Calculated properties

[GGA-PBEsol] Sn3Ge5Si4 in No. 6, boron at the silicon position (next to 3 Ge and 1 Si), with 6.25% boron: density of states within about 0.4 eV of the Fermi energy = 0.107 states/eV per atom
[MS-PBEl] Np2SO in P4/mmm: density of states within about 0.4 eV of the Fermi energy = 2.124 states/eV per atom, spin polarisation near the Fermi level = 71.36 %, largest local magnetic moment (spin contribution) = 3.611 Bohr magnetons
[HSE] Ag5InSn in C2/c, neutral In vacancy, 28-atom cell: density of states within about 0.4 eV of the Fermi energy = 0.242 states/eV per atom
[r²SCAN] NbTi2Zr3N6 in No. 156: density of states within about 0.4 eV of the Fermi energy = 0.383 states/eV per atom
[r²SCAN] V2Ta2Si4As3P in No. 107: density of states within about 0.4 eV of the Fermi energy = 0.243 states/eV per atom, energy relative to the composition-weighted average of TaVSi2As2 and TaVSi2P2 in their P4mm forms = 16.45 meV/atom
[LDA+SOC] Mo2RuAl5 in P4/mmm, Fe substituting for Ru, 1 in 4: density of states within about 0.4 eV of the Fermi energy = 0.684 states/eV per atom, largest local magnetic moment (spin contribution) = 1.729 Bohr magnetons, maximum magnitude of the site-projected orbital moment = 0.030 Bohr magnetons
[GGA-PBEsol] Ta16AlGa in C2/m: density of states within about 0.4 eV of the Fermi energy = 0.949 states/eV per atom, energy relative to the composition-weighted average of Ta8Al and Ta8Ga in their I4/mmm forms = 0.793 meV/atom
[SG4] SnNiSc in No. 216: density of states within about 0.4 eV of the Fermi energy = 0.934 states/eV per atom
[rMS-RPBEl] L12-ordered Pt3Co (remark: doubtful: the cells may be in different spin or electronic states, so their differences needn't come from the stated change): density of states within about 0.4 eV of the Fermi energy = 1.369 states/eV per atom, spin polarisation near the Fermi level = -49.60 %, largest local magnetic moment (spin contribution) = 2.185 Bohr magnetons; vs experiment: ordered moment = 1.64 μB (Cu3Au type, for Co, atomically ordered)
[r²SCAN] L12 InPt3 in No. 221: density of states within about 0.4 eV of the Fermi energy = 0.654 states/eV per atom
[r2SCAN+rVV10] Sn3La3Ca2 in No. 193, neutral vacant tin site, cell size N_atoms = 32 (remark: doubtful: the average over energy may be far from the value at the Fermi level itself, and can even change the other way): density of states within about 0.4 eV of the Fermi energy = 0.555 states/eV per atom
[vdW-DF3-opt2] B2 PdCu in Pm-3m: density of states within about 0.4 eV of the Fermi energy = 1.084 states/eV per atom
[HISS] elemental chromium in No. 223, lutetium substitutional (14-fold site), with 3.12% lutetium: density of states within about 0.4 eV of the Fermi energy = 0.453 states/eV per atom
[DFT-LDA] Rb4KNaAs2 in P-6m2: density of states within about 0.4 eV of the Fermi energy = 0.619 states/eV per atom
[GGA-PBEsol] Zn4Au2Sc3 in No. 12: density of states within about 0.4 eV of the Fermi energy = 0.625 states/eV per atom
[r2SCAN+SOC] CuMoTiHf in No. 99: density of states within about 0.4 eV of the Fermi energy = 0.878 states/eV per atom
[r2SCAN+SOC] In6Pd6Ca in No. 71, gold at the palladium position (site 2 of 2), with 16.7% gold: density of states within about 0.4 eV of the Fermi energy = 0.467 states/eV per atom
[OFR2] PdSr3Ca in No. 42: density of states within about 0.4 eV of the Fermi energy = 0.733 states/eV per atom
[HSE] Pt3RhBa8 in No. 166: density of states within about 0.4 eV of the Fermi energy = 0.502 states/eV per atom
[r2SCAN+SOC] Ti5P3 in P63/mcm, V substituting for Ti (5-fold site), 1 in 20: density of states within about 0.4 eV of the Fermi energy = 0.784 states/eV per atom
[GGA-PBEsol] AlCu3La2 in No. 194: density of states within about 0.4 eV of the Fermi energy = 0.524 states/eV per atom, shear modulus (VRH average) = 39.58 GPa, polycrystalline Young's modulus (Hill) = 101.5 GPa, stiffness matrix element C11 = 126.5 GPa, stiffness matrix element C12 = 54.75 GPa, stiffness matrix element C13 = 45.35 GPa
[HISS] LaNiO3 in R-3c, Sc substituting for Ni, 25% Sc: density of states within about 0.4 eV of the Fermi energy = 0.107 states/eV per atom, spin polarisation near the Fermi level = 100 %, total spin moment ms of the cell = 3 Bohr magnetons, largest local magnetic moment (spin contribution) = 1.519 Bohr magnetons
[vdW-DF3-opt2] Nb3TaHf2C6 in No. 164, neutral vacant carbon site (next to 3 Hf and 3 Nb), cell size N_atoms = 48: density of states within about 0.4 eV of the Fermi energy = 0.325 states/eV per atom
[r²SCAN] Ga4IrRu2Sr in No. 166: density of states within about 0.4 eV of the Fermi energy = 0.488 states/eV per atom